Simulation summary

Ti3VS3Se5 in P3m1, +3% uniaxial strain along [1-100] by HSE06+D3(BJ) => computed band gap 0.00 eV
MgScAl6 in #123, (001)-plane biaxial strain: -1% by HSE06 => computed band gap 0.00 eV